According to r2SCAN+rVV10, Ta5Cr in Cmmm has an atomic volume of 16.8 Å³ per atom.
At the r2SCAN level, VRu4Ge3 in I4/mmm shows an atomic volume of 13.5 Å³ per atom.
According to WC, the (010) surface of Ca3Zn2Ge4 in C2/m (8.4 Å film) has a density of states N(E) averaged over approximately E_F ± 0.2 eV of 0.336 states/eV per atom.
At the r2SCAN level, a (001) slab of Au2CuSn4 in C2/m (film 5.9 angstroms in thickness) shows an average nearest-neighbor distance of 2.684 angstrom, a slab thickness between the outermost nuclei of 3.191 angstrom and a shortest interatomic contact of 2.659 angstrom.
According to r2SCAN, a (10-11) slab of BaCa2P2 in P-3m1 (film 3.6 angstroms in thickness) has an ionization energy of 3.30 eV.
According to HSE06, SrPdCuGe2 in I-4m2 (remark: doubtful: it includes the strain energy of another functional's geometry) has a ΔH_f of -0.57 eV/atom.
According to r2SCAN+rVV10, the neutral V_{Hg} defect in HgZnTe2 in Pna2_1 (32-site supercell, all Δμ = 0 relative to the elemental phases) (remark: doubtful: it includes the strain energy of another functional's geometry) has a defect formation enthalpy ΔH_f of 1.87 eV.
At the HSE06 level, the In_{Al} defect (site 2 of 2) in Hf4Nb2Al3C3 in C2/c (1-in-6 replacement) shows an energy of substitution of 0.16 eV.
According to PBEsol, Zr2NiCu in P2_1/m has a density of states N(E) averaged over approximately E_F ± 0.2 eV of 0.844 states/eV per atom, a G_H of 43.48 GPa, a Hill Young's modulus E_H of 117.8 GPa, a Poisson's ratio from the Hill-averaged bulk and shear moduli of 0.355, a polycrystalline longitudinal elastic wave velocity v_l of 5.029 km s⁻¹ and an isotropic aggregate V_S of 2.387 km s⁻¹.
At the HSE06 level, the Y_{Zr} defect in Zr2MoFe3 in R-3m (1-in-12 replacement) shows a density of states N(E) averaged over approximately E_F ± 0.4 eV of 0.524 states/eV per atom, a degree of spin polarisation around E_F of 0.94 %, a net μ_spin per cell of 0.197 Bohr magnetons and a largest local spin magnetic moment μ_spin of 2.979 Bohr magnetons.
According to r2SCAN, Sc6GeS5 in C2/m has a density of states N(E) averaged over approximately E_F ± 0.4 eV of 0.441 states/eV per atom.
At the PBEsol level, the Co_{Ru} defect in YRuGa5 in P4/mmm (1-in-4 replacement) shows an energy of substitution of 0.00 eV.
At the r2SCAN level, a (110) slab of VSnS4 in Imma (film 9.8 angstroms in thickness) shows an average nearest-neighbor distance of 2.349 angstrom, a slab thickness between the outermost nuclei of 7.960 angstrom and a shortest interatomic contact of 2.178 angstrom.
According to HSE06, a (010) slab of Ga2V2O7 in C2/m (film 8.5 angstroms in thickness) has an electron affinity (EA) of 4.38 eV.
At the TM level, Sc6NbO12 in R-3 shows a density of states N(E) averaged over approximately E_F ± 0.4 eV of 0.598 states/eV per atom.
At the optB88-vdW level, the Bi_{Ca} defect (site 3 of 3) in Ca5ZnO6 in C2/m (1-in-20 replacement) (remark: doubtful: it includes the strain energy of another functional's geometry) shows an energy of substitution of 6.49 eV.